nitrogen substituting for oxygen near the interface of amorphous Al<sub>2</sub>O<sub>3</sub> on amorphous InGa<sub>3</sub>Zn<sub>2</sub>O<sub>8</sub> (at a depth of 5.2 Å in amorphous Al<sub>2</sub>O<sub>3</sub> from interface 1, 4-fold coordinated by Al) was studied in r2SCAN (remark: one site in one model; not converged with the cell's size; the same calculation in HSE06 missed its lab check), where its Fermi level above the amorphous InGa<sub>3</sub>Zn<sub>2</sub>O<sub>8</sub> VBM at which charge states +1 and 0 have equal formation energy equals 0.74 eV. N on O's site near the interface of amorphous HfO2 on amorphous InGa3Zn2O8 (5.5 Å into the amorphous HfO2 from interface 1, at a site bonded to 4 Hf) was studied in r2SCAN (remark: one site in one model; includes a wider rearrangement of the stack; not converged with the cell's size; the same calculation in HSE06 missed its lab check), where its Fermi level above the amorphous InGa<sub>3</sub>Zn<sub>2</sub>O<sub>8</sub> VBM at which charge states +5 and +4 have equal formation energy equals 1.19 eV and its Fermi level above the amorphous InGa<sub>3</sub>Zn<sub>2</sub>O<sub>8</sub> VBM at which charge states +4 and +2 have equal formation energy equals 1.41 eV.